The reaction [C4H9S]* + HfCl4 → Cl* + [C4H9S]HfCl3 at a full inhibitor layer of butanethiol (bound by BuSH → C4H9S* + ½ H2; 5.7 per nm²) on clean (0001) facet of Ru (supercell area 1.57 nm², p_gas = 10 Pa) was studied in transition-state theory on optB88-vdW//r2SCAN+rVV10 (remark: not checked against measurements; from a constrained structure, not a true saddle; the separated products may be too high; the top may be a constrained point on the way into the layer; with estimated vibrations), where its log10 of the net rate per site in s⁻¹ at 150 °C, ignoring competing reactions equals -23.7, its log10 of the net rate per site in s⁻¹ at 250 °C, ignoring competing reactions equals -19.2 and its log10 of the net rate per site in s⁻¹ at 350 °C, ignoring competing reactions equals -16.0.
Within transition-state theory on rev-vdW-DF2//r2SCAN+rVV10, the reaction [C4H12NSi]* + Ru(acac)2(CO)2 → [C4H12NSi]Ru(acac)2(CO)* + CO (Ru(acac)2(CO)2 = bis(acetylacetonato)dicarbonylruthenium) at a full inhibitor layer of bis(dimethylamino)dimethylsilane (bound by SiMe2(NMe2)2 + H* → SiC4H12N* + C2H7N; 2.1 per nm²), less one molecule per cell, on amorphous SiO2 with 4.1 OH per nm² (1.45 nm² cell, gas at 10 Pa) (remark: not checked against measurements; one patch of a glass that a learned potential made; the reference layer relaxed to a lower form; the slab has a lower form; with estimated vibrations) is found to have a log10 of the net rate per site in s⁻¹ at 150 °C, ignoring competing reactions of -20.6, a log10 of the net rate per site in s⁻¹ at 250 °C, ignoring competing reactions of -17.3 and a log10 of the net rate per site in s⁻¹ at 350 °C, ignoring competing reactions of -15.0.
The reaction Mo(NtBu)2(NMe2)2 → Mo(NtBu)2(NMe2)* + NMe2* (Mo(NtBu)2(NMe2)2 = bis(tert-butylimido)bis(dimethylamido)molybdenum) at a full inhibitor layer of acetic acid (bound by AcOH → C2H3O2* + ½ H2; 7.4 per nm²) on clean (110) facet of W (supercell area 1.48 nm², p_gas = 10 Pa) was studied in transition-state theory on optB88-vdW//r2SCAN+rVV10 (remark: not checked against measurements; from a constrained structure, not a true saddle; the final products' energy is unknown; the inhibitors move aside, over an unknown barrier; with estimated vibrations), where its log10 of the net rate per site in s⁻¹ at 150 °C, ignoring competing reactions equals -85.2, its log10 of the net rate per site in s⁻¹ at 250 °C, ignoring competing reactions equals -70.2 and its log10 of the net rate per site in s⁻¹ at 350 °C, ignoring competing reactions equals -60.0.
Within transition-state theory on r2SCAN+rVV10, the reaction OH* + toluidine → C7H8N* + H2O (toluidine = p-toluidine) on amorphous HfO₂ film surface with an areal OH density of 6.7/nm² (supercell area 1.19 nm², p_gas = 10 Pa) (remark: this method missed its lab check on sticking probabilities; one patch of a glass that a learned potential made; with estimated vibrations) is found to have a log10 of the net rate per site in s⁻¹ at 150 °C, ignoring competing reactions of -6.6, a log10 of the net rate per site in s⁻¹ at 250 °C, ignoring competing reactions of -3.0, a log10 of the net rate per site in s⁻¹ at 350 °C, ignoring competing reactions of -2.2 and a log10 of the net rate per site in s⁻¹ at 450 °C, ignoring competing reactions of -1.7.
Within transition-state theory on r2SCAN+rVV10, the reaction Mo(PhEt)2 → C16H19Mo* + H* (by C-H scission; Mo(PhEt)2 = bis(ethylbenzene)molybdenum) at a full inhibitor layer of bis(dimethylamino)dimethylsilane (bound by SiMe2(NMe2)2 → SiC6H17N2* + ½ H2; 2.0 per nm²), less one molecule per cell, on clean (110) facet of Mo (supercell area 1.54 nm², p_gas = 10 Pa) (remark: not checked against measurements; a by-product's leaving isn't counted; a spectator ligand has slipped on or left its metal; a structure isn't fully relaxed; assumes that the H is carried off; with estimated vibrations) is found to have a log10 of the net rate per site in s⁻¹ at 150 °C, ignoring competing reactions of 4.2, a log10 of the net rate per site in s⁻¹ at 250 °C, ignoring competing reactions of 4.1 and a log10 of the net rate per site in s⁻¹ at 350 °C, ignoring competing reactions of 4.1.
The reaction Ru(dmbd)(CO)3 → Ru(dmbd)(CO)2* + CO* (Ru(dmbd)(CO)3 = tricarbonyl(2,3-dimethylbutadiene)ruthenium) at a full inhibitor layer of butanal (bound by butanal → C4H7O* + ½ H2; 5.6 per nm²), less one molecule per cell, on TiN (100), bare (supercell area 1.78 nm², p_gas = 10 Pa) was studied in transition-state theory on optB88-vdW//r2SCAN+rVV10 (remark: not checked against measurements; a higher saddle may lie on the way; a spectator ligand has slipped on or left its metal; a structure isn't fully relaxed; from a constrained structure, not a true saddle; its electronic state is in doubt; the product can fall back, so it assumes a further step that takes 1 s; with estimated vibrations), where its log10 of the net rate per site in s⁻¹ at 150 °C, ignoring competing reactions equals -29.2, its log10 of the net rate per site in s⁻¹ at 250 °C, ignoring competing reactions equals -26.7 and its log10 of the net rate per site in s⁻¹ at 350 °C, ignoring competing reactions equals -25.1.
Within transition-state theory on optB88-vdW//r2SCAN+rVV10, the reaction N-H* + Hf(MeCp)2Me(OMe) → N-Hf(MeCp)2Me* + MeOH (Hf(MeCp)2Me(OMe) = methoxo(methyl)bis(methylcyclopentadienyl)hafnium) at a full inhibitor layer of butanal (bound by butanal → C4H8O*; 0.9 per nm²) on amorphous Si3N4 with 4.3 NH2 and 4.3 NH per nm² (1.16 nm² cell, gas at 10 Pa) (remark: not checked against measurements; its edge-sharing tetrahedra may be unusually reactive; one patch of a glass that a learned potential made; the slab has a lower form; with estimated vibrations) is found to have a log10 of the net rate per site in s⁻¹ at 150 °C, ignoring competing reactions of -3.9, a log10 of the net rate per site in s⁻¹ at 250 °C, ignoring competing reactions of -3.3 and a log10 of the net rate per site in s⁻¹ at 350 °C, ignoring competing reactions of -3.5.
The reaction N-H* + Ru(EtCp)2 → N-Ru(EtCp)* + EtCpH (Ru(EtCp)2 = bis(ethylcyclopentadienyl)ruthenium) on amorphous Si2N2O with 1.7 NH2, 3.4 OH and 3.4 NH per nm² (1.18 nm² cell, gas at 10 Pa) was studied in transition-state theory on optB88-vdW//r2SCAN+rVV10 (remark: r2SCAN+rVV10 missed its lab check on sticking probabilities; an upper limit; its edge-sharing tetrahedra may be unusually reactive; one patch of a glass that a learned potential made; the slab has a lower form; with estimated vibrations), where its log10 of the net rate per site in s⁻¹ at 150 °C, ignoring competing reactions equals -16.9, its log10 of the net rate per site in s⁻¹ at 250 °C, ignoring competing reactions equals -12.8, its log10 of the net rate per site in s⁻¹ at 350 °C, ignoring competing reactions equals -10.0 and its log10 of the net rate per site in s⁻¹ at 450 °C, ignoring competing reactions equals -8.3.
The reaction [C2H5S]* + MoO2Cl2 → Cl* + [C2H5S]MoO2Cl at a full inhibitor layer of ethanethiol (bound by EtSH + OH* → C2H5S* + H2O; 4.5 per nm²), less one molecule per cell, on amorphous Al₂O₃ film surface with an areal OH density of 7.2/nm² (supercell area 1.11 nm², p_gas = 10 Pa) was studied in transition-state theory on rev-vdW-DF2//r2SCAN+rVV10 (remark: not checked against measurements; one patch of a glass that a learned potential made; the slab has a lower form; with estimated vibrations), where its log10 of the net rate per site in s⁻¹ at 250 °C, ignoring competing reactions equals 1.7, its log10 of the net rate per site in s⁻¹ at 400 °C, ignoring competing reactions equals 0.9 and its log10 of the net rate per site in s⁻¹ at 550 °C, ignoring competing reactions equals 0.4.
The reaction [C4H9O3P]H* + Hf(NMe2)4 → [C4H9O3P]Hf(NMe2)3* + HNMe2 (Hf(NMe2)4 = tetrakis(dimethylamido)hafnium) at a full inhibitor layer of butylphosphonic acid (bound by BuPO3H2 + OH* → PC4H10O3* + H2O; 5.6 per nm²), less one molecule per cell, on Cu₂O(100) with a bridging OH density of 5.6 nm⁻², as a model of the native oxide on Cu (supercell area 1.43 nm², p_gas = 10 Pa) was studied in transition-state theory on optB88-vdW//r2SCAN+rVV10 (remark: not checked against measurements; a higher saddle may lie on the way; a surface atom is drawn up, over an unknown barrier; from a constrained structure, not a true saddle; includes a rearrangement of the surface; its electronic state is in doubt; other bonds change too; the reference layer relaxed to a lower form; the top may be a constrained point on the way into the layer; with estimated vibrations), where its log10 of the net rate per site in s⁻¹ at 150 °C, ignoring competing reactions equals -22.9, its log10 of the net rate per site in s⁻¹ at 250 °C, ignoring competing reactions equals -19.6 and its log10 of the net rate per site in s⁻¹ at 350 °C, ignoring competing reactions equals -17.3.
Within transition-state theory on optB88-vdW//r2SCAN+rVV10, the reaction phenol → C6H5O* + H* (by C-H scission) on clean (111) facet of Cu (supercell area 0.88 nm², p_gas = 10 Pa) (remark: r2SCAN+rVV10 missed its lab check on sticking probabilities; assumes that the H is carried off; with estimated vibrations) is found to have a log10 of the net rate per site in s⁻¹ at 150 °C, ignoring competing reactions of -8.5, a log10 of the net rate per site in s⁻¹ at 250 °C, ignoring competing reactions of -7.0, a log10 of the net rate per site in s⁻¹ at 350 °C, ignoring competing reactions of -5.9 and a log10 of the net rate per site in s⁻¹ at 450 °C, ignoring competing reactions of -5.0.
Within transition-state theory on optB88-vdW//r2SCAN+rVV10, the reaction O-H* + MoO2Cl2 → O-MoO2Cl* + HCl at a full inhibitor layer of (dimethylamino)trimethylsilane (bound by SiMe3(NMe2) + H* → SiC3H9* + C2H7N; 2.7 per nm²), less one molecule per cell, on amorphous MoO3 with 4.1 OH per nm² (a model of molybdenum's native oxide) (1.46 nm² cell, gas at 10 Pa) (remark: not checked against measurements; a structure isn't fully relaxed; from a constrained structure, not a true saddle; one patch of a glass that a learned potential made; with estimated vibrations) is found to have a log10 of the net rate per site in s⁻¹ at 250 °C, ignoring competing reactions of 1.6, a log10 of the net rate per site in s⁻¹ at 400 °C, ignoring competing reactions of 1.1 and a log10 of the net rate per site in s⁻¹ at 550 °C, ignoring competing reactions of 0.7.